Calculated properties

| formula | system | functional | remark | result |
|---|---|---|---|---|
| Co_6 on TiN(111) where O fully occupies the sites of the next N layer and one O in three carries H | lowest form found, unreacted with the surface | r2SCAN+rVV10 | this method missed its lab check; a larger cell may hold a lower, longer shape; rests on an intact structure that is metastable against reacting with the surface; an idealized termination; the reference is hcp Co, though this method puts fcc lower | formation energy per atom relative to the bulk metal 1.95 eV |
| 3-atom Ru cluster on Si(100)-(2×1):Cl with one Cl on each dimer atom | lowest form found, including any reaction with the surface | rev-vdW-DF2 | the same calculation in r2SCAN+rVV10 missed its lab check; may include a change of the surface itself; an atom lies within the surface; it reacts with the surface, and a lower structure may well be missing | formation energy per atom relative to the bulk metal 1.09 eV |
| supported Rh_2 cluster on bare m-ZrO2(-111) | lowest form found, unreacted with the surface | rev-vdW-DF2 | the same calculation in r2SCAN+rVV10 missed its lab check | formation energy per atom relative to the bulk metal 2.44 eV; binding energy per atom relative to free atoms (positive = bound) 3.67 eV |